r2SCAN+U run on Mn₄TiO₈ (No. 12) finished: E_f = -2.3 eV atom⁻¹
DFT (r2SCAN) run on Nb6Fe16Al4Si3 (I4/mmm) finished: maximum on-site magnetic moment = 2.49 μB, spontaneous magnetization = 0.00 T, abs(P(EF)) = 0.0 %, E(lowest non-FM order) − E(FM) = -10 meV per magnetic atom
hybrid DFT (HSE06) run on Sc₄UN₅ (No. 139) finished: calculated VBM–CBM gap = 0.0 eV
r2SCAN+rVV10 run on CaHgSn (No. 160) finished: E_f = -0.6 eV atom⁻¹
DFT (r2SCAN) run on MnTi₂N₂ (No. 129) finished: E_f = -1.5 eV atom⁻¹
DFT (r2SCAN) run on Li₅Tl₂ (No. 166) finished: E_f = -0.3 eV atom⁻¹
DFT (PBE) run on NaFe(SeO₄)₂ (No. 12) finished: net magnetization = 0.0 μB/atom
DFT (r2SCAN) run on YFeSi₂ (No. 63), without spin polarization finished: calculated VBM–CBM gap = 0.0 eV
PBEsol against the same mixture run on V₄C₂N (No. 5), compare: mixture finished: ΔE vs. competing-phase mixture (PBEsol) = 30 meV per atom
DFT (PBE) run on Sb₂AsS₂ (No. 12) finished: calculated minimum vertical gap between the valence and conduction bands = 0.43 eV
r2SCAN+rVV10 run on PbLa₂S₄ (No. 122) finished: ρ_calc = 6.04 g/cm³, E_hull (compound itself excluded from the hull) = 4 meV per atom, cohesive energy = 5.41 eV atom⁻¹
DFT (PBE) run on AuIrF₈ (No. 10) finished: maximum on-site magnetic moment = 0.83 μB, spontaneous magnetization = 0.14 T, abs(P(EF)) = 69 %, E(lowest non-FM order) − E(FM) = 0.0 meV per magnetic atom
r2SCAN+U run on Fe₃VO₆ (No. 33) finished: maximum on-site magnetic moment = 3.88 μB
r2SCANh run on chalcopyrite-type ZnSiP₂ finished: calculated VBM–CBM gap = 2.0 eV [expt.: band gap 2.07 eV (chalcopyrite, 298 K, pseudodirect, possibly indirect)]
DFT (r2SCAN) run on YFeN₂ (No. 62) finished: E_f = -1.1 eV atom⁻¹
r2SCAN+rVV10 run on Co(OH)₂ (No. 36) finished: maximum on-site magnetic moment = 2.52 μB, spontaneous magnetization = 0.00 T, E(lowest non-FM order) − E(FM) = -18 meV per magnetic atom
DFT (PBE) run on K₂Ni(OH)₆ (No. 148) finished: cell volume per atom = 10 Å³/atom
r2SCAN+U run on CoTiAs₂O₆ (No. 14) finished: ρ_calc = 5.28 g/cm³, E_hull (compound itself excluded from the hull) = 132 meV per atom
DFT (r2SCAN) run on Ba₂ClF₃ (No. 129) finished: ρ_calc = 4.71 g/cm³, E_hull (compound itself excluded from the hull) = 2 meV per atom, cohesive energy = 5.24 eV atom⁻¹
r2SCAN+rVV10 run on MoOCl₃ (No. 136) finished: net magnetization = 0.0 μB/atom
r2SCAN+rVV10 run on FeNb₂S₄ (No. 9) finished: ρ_calc = 5.13 g/cm³, E_hull (compound itself excluded from the hull) = 40 meV per atom, cohesive energy = 5.52 eV atom⁻¹
DFT (r2SCAN) run on Ba₃MoO₆ (No. 87) finished: cell volume per atom = 17 Å³/atom
r2SCAN+rVV10 run on Tl₃NbS₄ (No. 217) finished: ρ_calc = 6.22 g/cm³, E_hull (compound itself excluded from the hull) = -39 meV per atom, cohesive energy = 4.04 eV atom⁻¹
DFT (r2SCAN) run on TaMoReB₆ (No. 156), without spin polarization finished: E_f = -0.5 eV atom⁻¹